Calculated properties

Crystal	Space group	Case	Functional	Calculated energy gap [eV]
rubidium sodium cadmium oxide (RbNaCdO2)	#15	(001)-oriented surface, 9.6 Å thick layer	HSE	2.49
lead telluride (Pb8Te)	#139	(001)-oriented surface, 7.5 Å thick layer	GGA-PBEsol	0.00
gallium aluminum oxide (Ga2Al3O8)	#12	(110)-oriented surface, 14.5 Å thick layer	HSE	0.00
Y4AuAl3	P4/mmm	(110) surface, 7.6 Å film	r²SCAN	0.00